Compound	System	Functional	Remark	E_ads of the molecule (negative = bound) [eV]
a-SiO2 slab with 4.1 surface OH per nm²	(cyclopentadienyl)trimethoxohafnium adsorbed on a full inhibitor layer of bis(dimethylamino)dimethylsilane (bound by SiMe2(NMe2)2 + H* → SiC4H12N* + C2H7N; 2.1 per nm²), less one molecule per cell,, A = 1.45 nm² per cell	ωB97M-V//r2SCAN+rVV10	not checked against measurements; one patch of a glass that a learned potential made; the reference layer relaxed to a lower form; the slab has a lower form	-0.98